First-principles data

crystal; space group; system; method; bulk value of the shortest Mo bond length [Å]; Löwdin partial charge of Mo in bulk material [e]
Ta; Im-3m; Mo solute substituting for Ta at the edge dislocation with Burgers vector 1/2⟨111⟩, dislocation with b = 1/2⟨111⟩ lying along ⟨112⟩ in the (110) slip plane, defect–image distance 8.0 Å along the line; PBEsol; 2.79; 0.09